First-principles data

When the reaction chd* → cyclo[CH2CHCHCHCHCH]* + H* on Ru(0001) precovered with 11.8 H per nm² (1.02 nm² cell, chd: 1,3-cyclohexadiene) is calculated with RPBE//rev-vdW-DF2 (remark: any barrier to entering the layer is left out), the apparent activation energy relative to the gas-phase reactant is 0.47 eV.
When the reaction Rh(C2H4)2(acac)* → Rh(C2H4)2* + acac* on Rh(211) precovered with 7.9 O per nm² (1.78 nm² cell, acac: acetylacetonate) is calculated with optB88-vdW//rev-vdW-DF2 (remark: the same calculation in rev-vdW-DF2 missed its lab check on clean surfaces' barriers; the barrier may be too high, as the path starts above the reactants' lowest state; the saddle has no imaginary mode on a rigid slab; the layer rearranges into a higher form than its reference, and a lower one may exist; any barrier to entering the layer is left out; DFT didn't follow the whole path), the apparent activation energy relative to the gas-phase reactant is -0.42 eV.
When the decomposition Mo((CH<sub>3</sub>)<sub>3</sub>CN)2(N(CH<sub>3</sub>)<sub>2</sub>)2(a) → Mo((CH<sub>3</sub>)<sub>3</sub>CN)2(N(CH<sub>3</sub>)<sub>2</sub>)(a) + N(CH<sub>3</sub>)<sub>2</sub>(a) on pre-covered Mo(321), 5.4 CH<sub>3</sub> nm⁻² (1.67 nm² surface supercell) is calculated with RPBE//rev-vdW-DF2 (remark: the barrier may be far too high, as the path may not begin at the reactant's lowest pose; the saddle has no imaginary mode on a rigid slab; the layer rearranges into a higher form than its reference, and a lower one may exist; the search may have missed a lower arrangement of the layer), the apparent activation energy relative to the gas-phase reactant is 4.93 eV and the change in transition-state energy from the clean surface, with both energies relative to the gas is 5.11 eV.
We ran RPBE//rev-vdW-DF2 on the reaction Ir(MeCp)(chd)* → Ir(MeCp)* + chd* on Ir(111) precovered with 5.6 NH per nm² (1.61 nm² cell, chd: 1,3-cyclohexadiene) (remark: the layer has a lower arrangement that the search missed; the search may have missed a lower arrangement of the layer; a lower path, on which other bonds change too, may exist; DFT didn't follow the whole path) and found that its apparent activation energy relative to the gas-phase reactant is 2.69 eV.
When the surface reaction SiCl<sub>4</sub>_ad → SiCl<sub>3</sub>_ad + Cl_ad on Si-terminated MoSi<sub>2</sub>(112) (tetragonal phase) in the presence of 5.6 coadsorbed I per nm² (1.24 nm² surface supercell) is calculated with rev-vdW-DF2 (remark: this method missed its lab check on clean surfaces' barriers; the barrier may be too high, as the path starts above the reactants' lowest state; the surface itself rearranges; the layer rearranges into a higher form than its reference, and a lower one may exist; the search may have missed a lower arrangement of the layer), the apparent activation energy relative to the gas-phase reactant is 1.83 eV.